Simulation summary

With r2SCAN, we obtain for a neutral copper-site vacancy (12-fold site) in Ag7Cu3 (space group R-3m) (40-site supercell, μ_Cu at the Cu-rich limit) a ΔEf of 0.83 eV.